DFT results

According to GGA-PBEsol, a substitutional palladium impurity (Pd_C) in C (space group Fd-3m) (defect charge -1, spin magnetic moment 3 μB) (remark: its small supercell probably lowers the symmetry; from a small supercell, whose images affect the defect strongly) has an onsite force constant Φii of the palladium atom along any direction of 37.8 eV/Å².